gaseous CF3NF2, name: pentafluoromethylamine
functional: ωB97M-V//ωB97X-D3(BJ)
relative nitrogen 2p contribution to the extra electron's molecular orbital (MO) in the highly stretched anion: 50 %
relative fluorine 2p contribution to the extra electron's molecular orbital (MO) in the highly stretched anion: 45 %
root-mean-square radius of the extra electron's orbital in the much stretched anion: 1.4 Å